With rev-vdW-DF2, we obtain for an ordered monolayer of the carboxylic acid C7H6O2 (R-COOH → RCOO* + ½ H2, R = phenyl) on bare Au(111) (3.92 molecules per nm², 2 per cell) (remark: without the herringbone reconstruction) an average number of bonds between adsorbate and surface, N<sub>b</sub> of 2 per molecule and an average length of the bonds between the molecule's oxygen and surface gold of 2.24 Å.

With HSE06, we obtain for a Re<sub>Ga</sub> center in monoclinic Ga<sub>2</sub>O<sub>3</sub> (6-fold O-coordinated Ga site, mean distance 2.00 Å, total magnetic moment 0 μB for q = +4 and 1 μB for q = +3, metastable configuration for q = +4) (remark: the host also self-traps holes; such energies were too low in their lab check) a vertical optical ionization energy, hole to the valence band, initial charge state +4 of 1.59 eV.

Calculations on a Ru<sub>Si</sub> center in 4H-SiC (P6<sub>3</sub>mc) (4H polytype, charge -1, spin 1/2, on the hexagonal site of Si, about Cs symmetry, nucleus: Si with 4 C at 1.86 to 1.90 Å, 3.09 Å from the atom with the most spin) with DD-PBE0 on HSE06 geometries yield a Voronoi spin population of the atom of 0.034 electrons.

With r2SCAN ΔSCF on r2SCAN+rVV10 geometries, we obtain for an O atom (in C5H7O2; bonded to C, and to 2 Y of the surface) of reacted acetylacetone (enol) (split into C5H7O2 (on Y) and H (on O)) on bixbyite Y<sub>2</sub>O<sub>3</sub>(111) fluorinated to 3.1 bridge-bonded F atoms nm⁻² (surface coverage 0.52 nm⁻²) (remark: its lab check passed, but had no case like this; other products may be lower) an O 1s core ionization energy (relative to the vacuum level of the surface with no adsorbate, calibrated using one experimental peak) of 536.50 eV, an O 1s binding energy shift relative to the substrate peak of 2.53 eV, a ΔBE_initial(O 1s) vs. substrate peak of 1.86 eV and a core-hole screening contribution to the O 1s BE shift relative to the substrate signal of 0.67 eV.

Calculations on Be_W in a-W<sub>64</sub>B<sub>20</sub>N<sub>16</sub> (averaged over sites) with RPBE on r2SCAN geometries (remark: not checked against measurements; a learned potential made the glass; sites were chosen for an easy hop of the host's atom) yield an E<sub>b</sub>(solute–V_W), neighbouring pair, positive for attraction of 0.03 eV, a jump barrier into an adjacent tungsten vacancy of 0.17 eV and an excess activation energy of vacancy-mediated hopping over W's own (hop barrier difference less vacancy binding) of -0.61 eV.

With PBEsol, we obtain for the band of the bend of OH bonded to Si (mixed with the Si-O stretch of OH bonded to Si; motion of the slab's own bonds; 5 modes per cell) at the reacting site after the step O-SiMe3* + BCl3 → O-BCl2* + SiMe3Cl (earlier: SiMe3(NMe2) binds at O-H and loses NMe2 as HNMe2) on SiO<sub>2</sub>(101) (α-cristobalite, 4.9 single silanols/nm²) (cell area 1.6 nm²) (remark: not checked against measurements; the product may have lower forms) an integrated IR absorption intensity per cell, polarised along the surface normal of 250 km/mol.

Calculations on the band of the O-H stretch of hydrogen-bonded OH bonded to three La (one mode per cell) at the reacting site after the step O-H* + MoO2Cl2 → O-MoO2Cl* + HCl on hexagonal La<sub>2</sub>O<sub>3</sub>(0001) hydroxylated to 10.0 OH groups per nm² (cell area 1.2 nm²) with rev-vdW-DF2 (remark: one of several forms of this termination; the product may have lower forms) yield a ⟨d⟩ of the stretching bonds of 0.976 Å.

With RPBE//r2SCAN+rVV10, we obtain for the etch step *Ti + *I → TiI(g) (the Ti is an adatom, and takes I from the terrace) on Ti(0001) with 0.8 I per nm² on its terrace (1.19 nm² cell) (remark: not checked against measurements; its electronic state is in doubt; r2SCAN+rVV10's magnetism here may be an artefact; the open-shell product is less sure) a largest cumulative energy rise from any state to a later one on the reaction and desorption pathway of 4.17 eV.

Calculations on *AlH(CH<sub>3</sub>)<sub>2</sub> → *AlH(CH<sub>3</sub>) + *CH<sub>3</sub> on IrAl(110) (Al/Ir-terminated, Ir precoverage 15.6 nm⁻²) (surface cell area 1.02 nm²) with harmonic transition-state theory on optB88-vdW//rev-vdW-DF2 (remark: the same calculation in rev-vdW-DF2 missed its lab check on clean surfaces' barriers; further bonds break past the saddle) yield a log10 γ at 300 °C, γ = reaction probability per gas-surface collision of 0.0.

Calculations on [Ag(C<sub>2</sub>H<sub>7</sub>NO)<sub>2</sub>]⁺ dissolved in water (distorted T-shaped, singlet, ligand bound by 1 alcohol OH and 2 amine N, protonated at alcohol O and coordinated alcohol O; ligand, in any protonation state: ethanolamine) with B3LYP-D4/C-PCM with no outer waters yield a d(O–H) of the most positively charged hydrogen of 0.970 Å, a zero point energy E<sub>ZP</sub> of 529.4 kJ mol⁻¹ and an Ag coordination number of 3.

Calculations on a C atom (bonded to O and 2 C) of intact adsorbed hexafluoroacetylacetone (enol) on bare, unpassivated (10-10) GaN (surface coverage 1.01 nm⁻²) with r2SCAN ΔSCF on r2SCAN+rVV10 geometries (remark: not checked against measurements; at best metastable, as a reacted form is lower) yield an initial-state part of the C 1s shift (relative to C bonded to O and 2 C in gaseous Hhfac, 1.31, 1.36 and 1.52 Å from its heavy neighbours) of -0.21 eV.

Calculations on a C atom (bonded to 2 H, O and C) of intact adsorbed EtOH on fluorinated anatase TiO<sub>2</sub> (101) with 5.2 terminal F per nm² plus 5.2 bridging F per nm² (surface coverage 0.86 nm⁻²) with PBEsol ΔSCF on r2SCAN+rVV10 geometries (remark: its lab check passed, but had no case like this) yield a C 1s core ionization energy (relative to the vacuum level of the surface with no adsorbate, calibrated using one experimental peak) of 292.73 eV.

With PBEsol on HSE06 geometries, we obtain for the Ta<sub>Zr</sub>–O<sub>i</sub> pair in monoclinic ZrO<sub>2</sub> (P2<sub>1</sub>/c) (charge 0, spin 1/2, about C1 symmetry, nucleus: Zr with 7 O at 2.06 to 2.30 Å, 3.12 Å from the atom with the most spin) (remark: this charge is never the stable one; the isotropic part lacks core polarization) a ⁹¹Zr anisotropic hyperfine coupling constant b (A∥ = a + 2b) of 0.19 MHz.

Calculations on the band of the antisymmetric C-H stretch of CH3 bonded to O (4 modes per cell) at the reacting site after the step O-H* + SiPh(OMe)3 → O-SiPh(OMe)2* + MeOH on hydroxylated α-Al<sub>2</sub>O<sub>3</sub>(0001) surface with 15.3 bridging OH groups per nm² (cell area 1.4 nm²) with rev-vdW-DF2 (remark: the product may have lower forms) yield a ⟨d⟩ of the stretching bonds of 1.103 Å.

With RPBE on r2SCAN geometries, we obtain for the recoil ejection of HfF from the surface of reconstructed F-terminated a-HfO<sub>2</sub> surface (kick away from the surface along its normal, on HfF as a whole incl. bridging ligands, 4 Hf-O, 2 Hf-F and 1 F-Hf anchoring bonds, Hf 3.49 Å below the topmost atom, 1.19 nm² cell, 0 K) (remark: not checked against measurements; a learned potential made the glass) a frozen-geometry removal energy E<sub>rem</sub> of neutral HfF of 18.91 eV.

Calculations on one S atom on free-standing monolayer h-BN with a four-atom hole (one N and its three neighbours) whose 6 rim atoms are replaced by O (at the transition state for passing through) with HSE06-D3(BJ) on r2SCAN+rVV10 geometries (remark: a lower path may be missing) yield a net spin moment of 2 μ_B and a calculated Γ–Γ electronic gap with 68 membrane atoms per supercell of 3.22 eV.

With PBE0-D3(BJ)//ωB97X-D3(BJ), we obtain for the gas-phase ion-pair formation e⁻ + Cr(CO)4(PH3) → Cr(CO)4⁻ + PH3⁺ + e⁻ (remark: not checked against measurements) a 0 K thermochemical threshold energy of 9.36 eV.

Calculations on an Al atom (in CH3AlCl2; bonded to C and 2 Cl, and to 2 Si and 2 Ti of the surface) of reacted AlMeCl2 (inserted into a surface bond) on bare C54-TiSi2(001) (coverage 0.64 per nm²) with RPBE ΔSCF on r2SCAN+rVV10 geometries (remark: not checked against measurements; the thin slab distorts; the surface is metastable, as it has a lower form; other products may be lower) yield a core-level Al 2p3/2 binding-energy shift (relative to Al bonded to C and 2 Cl in gaseous AlMeCl2, after adding the adsorbate-free surface's work function) of -3.61 eV.

With r2SCAN-D4//ωB97X-D3(BJ), we obtain for the gas-phase oxidative addition of GeH<sub>4</sub> to Pt(CH<sub>3</sub>)<sub>2</sub> to form PtH(GeH<sub>3</sub>)(CH<sub>3</sub>)<sub>2</sub> (remark: the same calculation in ωB97M-V missed its lab check on transition metals' reaction enthalpies; a species has a lower, rearranged form; the bond is only partly broken in the product) a ΔH of reaction at 298 K of -85.4 kJ mol⁻¹.

With rev-vdW-DF2, we obtain for H abstraction from CH<sub>3</sub>OH* forming CH<sub>2</sub>OH* and H* on Ru(10-15) functionalized with 1.8 acac per nm² (1.69 nm² cell, acac: acetylacetonate) (remark: this method missed its lab check on clean surfaces' barriers; any barrier to entering the layer is left out) a saddle-point energy with respect to the gaseous reactant of -0.63 eV.

With RPBE, we obtain for the Cl<sub>S</sub>–N<sub>S</sub> pair in 2H-MoS<sub>2</sub> (P6<sub>3</sub>/mmc) (2H polytype, at the measured lattice, charge -1, Cs symmetry, local vibrational mode: the 3rd highest of 4) a ν<sub>harm</sub> of 536 cm^-1.

Calculations on a Ga atom (neighbours O at 1.80, 1.84 and 1.91 Å; H at 1.59 Å; nearest metal Ga at 3.02 Å; 1.59 Å from the defect) at an O vacancy with one H 3.4 Å away (charge -1; as H on metal; the missing O was bonded to 2 Ga and 2 Zn; the metals nearest to the vacant site are Zn at 1.3 Å, Zn at 1.6 Å, Ga at 2.3 Å, In at 2.8 Å and Ga at 3.2 Å) in a-InGaZnO<sub>4</sub> cooled at a rate of 3 × 10¹² K/s with LAK ΔSCF on r2SCAN geometries (remark: not checked against measurements; a learned potential made the glass; it may ionize in a larger cell; metals trap two of the electrons, and in HSE06 such forms are almost never as stable as charge +1; without the cell's charged background, about 0.2 eV higher per unit of positive charge) yield a core-electron binding energy shift ΔCEBE of Ga 2p from the Ga mean in the defect-free film of -0.34 eV.

With LAK on r2SCAN geometries, we obtain for an O atom (bonded to 4 Zn; to 5 Zn without the defect; 3.02 Å from the defect) at an O vacancy with one H 2.6 Å away (charge -1; as H on metal; the missing O was bonded to 1 Ga and 2 Zn; the metals nearest to the vacant site are Zn at 1.4 Å, Zn at 1.5 Å, Zn at 1.8 Å, Ga at 2.5 Å and Zn at 2.9 Å) in non-crystalline Ga-Zn oxide of metal composition Ga:Zn = 1:5 (remark: such values missed their lab check; a learned potential made the glass; it may ionize in a larger cell; metals trap two of the electrons, and in HSE06 such forms are almost never as stable as charge +1; the sign means little, as η is near 1) a ¹⁷O quadrupolar coupling constant C_Q of -2.69 MHz.

With transition-state theory on PBEsol, we obtain for a lone Pd adatom on stepped Rh(111) at the B step (triangular microfacet) (remark: the same calculation in r2SCAN+rVV10 missed its lab check on barriers; only a scale, as the barrier is under 3 kT) a per-path rate constant for adatom hopping on the terrace at 400 °C of 1.3e+11 s⁻¹.

With r2SCAN-D4/SMD//B3LYP-D4, we obtain for the cleavage of the Si–H bond in the silicon cluster model Si(SiH<sub>3</sub>)<sub>3</sub>–H by HF in aqueous solution (extra explicit waters: 4, etchant: 1 M, mechanism: direct (no adduct), path: alternative to the lowest found) (remark: this method missed its lab check) an overall free-energy barrier ΔG‡ (25 °C, largest climb from the reactants or any earlier minimum) of 87.2 kJ mol⁻¹.

Calculations on the N<sub>i</sub>–V<sub>Al</sub> pair in Al<sub>2</sub>Ca intermetallic (Fd-3m) (in a hole beside the vacant site) with LAK + defect scattering theory (remark: not checked against measurements; another form may be the real one; another form has nearly the same energy) yield a dρ_0/dc (c → 0) of 28.3 μΩ cm per at.%.

With ωB97M-V/SMD//B3LYP-D4, we obtain for the second intermediate in the aqueous cleavage of the Ta-N bond of TaO(OH)2-NHTaO(OH)2 (a cluster model of the oxidised surface of a nitride of Ta) by HO2⁻ (keeping its O-O bond) (3 further explicit waters, etchant at 1 mol/L, a path on which the metal first binds the new group; at this point: with the bond whole and a new group other than water on the metal) a bond order (Wiberg) of the Ta–N linkage to the departing fragment of 0.46, an intrinsic atomic orbital partial charge on the central tantalum atom of 1.94 e and a q<sub>IAO</sub>(leaving N) of -0.97 e.

Calculations on a single Ni adatom on bare RuO2(110) with r2SCAN+rVV10 (remark: this method missed its lab check on barriers; the slab's magnetism may be an artefact) yield an activation energy for adatom hopping along the easiest direction of 0.326 eV.

With RPBE//rev-vdW-DF2, we obtain for the reaction (CH3)2NNH2* → CH3N(CH2)NH2* + H* on Mo(110) precovered with 3.6 PF3 per nm² (1.12 nm² cell) a forward barrier E<sub>a</sub>,fwd, referenced to the adsorbed reactant of 0.70 eV and a change in apparent activation energy relative to the clean surface, both measured from the gas phase of 0.00 eV.

With RPBE//rev-vdW-DF2, we obtain for bond cleavage in WF<sub>6</sub>* forming WF<sub>5</sub>* + F* on Si-terminated tetragonal WSi<sub>2</sub>(112) after preadsorption of 14.5 F atoms nm⁻² (surface cell area 1.24 nm²) (remark: the barrier may be too high, as the path starts above the reactants' lowest state; the surface itself rearranges; counts from the reactant's rearranged layer; the top may be too high, as its layer is in a higher form than the reactant's; may include a further rebuilding of the surface; no saddle, and the path may rise further) an apparent activation energy along the proposed path, relative to the reactant in the gas phase of 1.27 eV.

Calculations on an ordered monolayer of the thiol C11H22S (R-SH → RS* + ½ H2, R = undec-10-enyl) on clean Ta(110) (packing density 3.72 molecules/nm², 2 per supercell) with r2SCAN+rVV10 on rev-vdW-DF2 geometries (remark: this kind of calculation missed its lab check; such changes were mostly too negative) yield a work function change upon coating of -2.03 eV.

With RPBE//rev-vdW-DF2, we obtain for adsorbed MoI<sub>4</sub> on tetragonal MoSi<sub>2</sub>(112) (Si termination, Si precoverage 16.9 nm⁻²) (surface cell area 1.24 nm²) (remark: the same calculation in rev-vdW-DF2 missed its lab check on clean surfaces; the surface itself rearranges; the layer rearranges into a lower form than its reference; the layer has a lower arrangement that the search missed) an E<sub>ad</sub> (negative = bound) of -1.37 eV.